Calculated properties

Task: estimate the PBEsol result for W diffusion along the Σ17 (530)[001] symmetric tilt grain boundary in bcc Mo (remark: the same calculation in r2SCAN missed its lab check; may depend on the cell's width).
Answer: migration barrier of the W interstitial or interstitialcy (along [3-50]) 1.73 eV